Calculated properties

## the reactant complex of the gas-phase abstraction In(CH3)3 + NH2 → In(CH2)(CH3)2 + NH3, doublet
r2SCAN-D4//ωB97X-D3(BJ) results
remark: not checked against measurements
enthalpy change from the free reactants at 298 K: -80.6 kJ mol⁻¹

## gas-phase reactant complex of Zr(N(CH3)2)4 + N2H4 -> Zr(N(CH3)2)3(NH2NH) + HN(CH3)2 (protolysis), 2S+1 = 1
ωB97M-V//ωB97X-D3(BJ) results
remark: not checked against measurements
enthalpy change from the free reactants at 298 K: -55.1 kJ mol⁻¹

## product complex formed when Sc(N(CH3)2)3 is protonolyzed by HI in the gas phase to Sc(N(CH3)2)2I and HN(CH3)2, 2S+1 = 1
PW6B95-D3(BJ)//ωB97X-D3(BJ) results
remark: not checked against measurements
enthalpy change from the free reactants at 298 K: -256.9 kJ mol⁻¹

## the reactant complex of the gas-phase protolysis Ta(OH)2Br3 + H2O → Ta(OH)3Br2 + HBr, singlet
ωB97M-V//ωB97X-D3(BJ) results
remark: not checked against measurements
enthalpy change from the free reactants at 298 K: -76.1 kJ mol⁻¹

## reactant complex of the gas-phase ligand exchange MoO2(acac)2 + AlCl3 → MoO2(acac)Cl + Al(acac)Cl2, singlet; acac: acetylacetonate
r2SCAN-D4//ωB97X-D3(BJ) (ωB97X-V for some structures) results
remark: not checked against measurements
enthalpy change from the free reactants at 298 K: -187.1 kJ mol⁻¹

## post-reaction complex of the abstraction RuH2(PF3)4 + OH → RuH(PF3)4 + H2O in the gas phase, spin-1/2 state
PBE0-D3(BJ)//ωB97X-D3(BJ) results
remark: not checked against measurements
enthalpy change from the free reactants at 298 K: -185.1 kJ mol⁻¹

## product complex of the gas-phase protolysis Ni(CH2CHCH2)Cp + HBr → NiCpBr + CH3CHCH2, 2S+1 = 1
r2SCAN-D4//ωB97X-D3(BJ) results
remark: not checked against measurements
enthalpy change from the free reactants at 298 K: -114.9 kJ mol⁻¹

## intermediate of the gas-phase ligand exchange Ta((CH3)3CN)(N(CH3)2)3 + SiH2Cl2 → TaH((CH3)3CN)(N(CH3)2)2 + SiHCl2N(CH3)2, off-pathway species, S = 0, with both reactant-side and product-side bonds
r2SCAN-D4//ωB97X-D3(BJ) results
remark: not checked against measurements
enthalpy change from the free reactants at 298 K: -28.2 kJ mol⁻¹

## reactant complex of the gas-phase ligand exchange B(CH3)3 + Si(CH3)3(N(CH3)2) → B(CH3)2(N(CH3)2) + Si(CH3)4, 2S+1 = 1
PBE0-D3(BJ)//ωB97X-D3(BJ) results
remark: not checked against measurements
enthalpy change from the free reactants at 298 K: -37.9 kJ mol⁻¹

## reactant complex (RC) of the protolysis Ta(CH3O)3Cl2(g) + CH3OH(g) → Ta(CH3O)4Cl(g) + HCl(g), 2S+1 = 1
PW6B95-D3(BJ)//ωB97X-D3(BJ) results
remark: not checked against measurements
enthalpy change from the free reactants at 298 K: -72.0 kJ mol⁻¹

## the reactant complex of the gas-phase abstraction Nb(CH3)3Cl2 + SiCl3 → Nb(CH3)3Cl + SiCl4, doublet
PBE0-D3(BJ)//ωB97X-D3(BJ) results
remark: not checked against measurements
enthalpy change from the free reactants at 298 K: -15.6 kJ mol⁻¹

## prereaction complex for the ligand exchange PtF6(g) + SiH3N(CH3)2(g) → Pt(N(CH3)2)F5(g) + SiH3F(g), multiplicity = 3
r2SCAN-D4//ωB97X-D3(BJ) results
remark: not checked against measurements; strong spin-orbit coupling is left out
enthalpy change from the free reactants at 298 K: -213.0 kJ mol⁻¹

## reactant complex (RC) of the protolysis InCl2I(g) + HI(g) → InClI2(g) + HCl(g), 2S+1 = 1
ωB97M-V//ωB97X-D3(BJ) results
remark: not checked against measurements
enthalpy change from the free reactants at 298 K: -29.1 kJ mol⁻¹

## product complex of the gas-phase reaction Hf(CH3)2Cp2 + HOSiH2OSiH2OH → Hf(OSiH2OSiH2OH)(CH3)2Cp + CpH, singlet; path: direct proton transfer from the second OH; second reactant: a molecular model of a pair of neighbouring silanols; surface modeled: silica
PW6B95-D3(BJ)//ωB97X-D3(BJ) results
remark: not checked against measurements
enthalpy change from the free reactants at 298 K: -43.2 kJ mol⁻¹

## reactant complex (RC) of the protolysis TaBr3F2(g) + HF(g) → TaBr2F3(g) + HBr(g), 2S+1 = 1
ωB97M-V//ωB97X-D3(BJ) results
remark: not checked against measurements
enthalpy change from the free reactants at 298 K: -30.0 kJ mol⁻¹

## the reactant complex of the gas-phase reaction Hf(MeCp)2(CH3)2 + Si(OH)(CH3)(OSiH3)2 → Hf(OSi(CH3)(OSiH3)2)(MeCp)2(CH3) + CH4, singlet; second reactant: a molecular model of a silanol beside a methyl; surface modeled: a low-k organosilicate
ωB97M-V//ωB97X-D3(BJ) results
remark: not checked against measurements
enthalpy change from the free reactants at 298 K: -28.9 kJ mol⁻¹

## the product complex of the gas-phase ligand exchange Ti(CH3CH(CH3)O)4 + Al(CH3)3 → Ti(CH3CH(CH3)O)3(CH3) + Al(CH3CH(CH3)O)(CH3)2, singlet
PBE0-D3(BJ)//ωB97X-D3(BJ) results
remark: not checked against measurements
enthalpy change from the free reactants at 298 K: -161.5 kJ mol⁻¹

## gas-phase adduct of IrH(PF3)3 with N2H4 preceding oxidative addition to form IrH(NH2)2(PF3)3, 2S+1 = 1
r2SCAN-D4//ωB97X-D3(BJ) results
remark: not checked against measurements; strong spin-orbit coupling is left out
enthalpy change from the free reactants at 298 K: -88.9 kJ mol⁻¹

## reactant complex of the gas-phase abstraction Ru(EtCp)2 + F → Ru(cyclo[C(CH2CH2)CHCHCHCH])(EtCp) + HF, spin-1/2 state
PBE0-D3(BJ)//ωB97X-D3(BJ) results
remark: not checked against measurements
enthalpy change from the free reactants at 298 K: -160.7 kJ mol⁻¹

## the reactant complex of the gas-phase protolysis SiHCl2OH + H2O → SiCl2(OH)2 + H2, singlet
ωB97M-V//ωB97X-D3(BJ) results
remark: not checked against measurements
enthalpy change from the free reactants at 298 K: -28.8 kJ mol⁻¹